Simulation summary

WPtRu [P4/nmm] (on the lattice of WPtCu) was studied in WC, where its calculated VBM–CBM gap equals 0.00 eV. NiCu₂ [C2/m] was studied in HSE, where its calculated VBM–CBM gap equals 0.00 eV. Within HSE06+D3, HfZrS₂Se₂ [Cm] (+2% uniaxial strain along [010]) is found to have a calculated VBM–CBM gap of 1.36 eV. Within GGA-PBEsol, Ga₄BP₄Sb [R3m] is found to have a calculated VBM–CBM gap of 0.00 eV.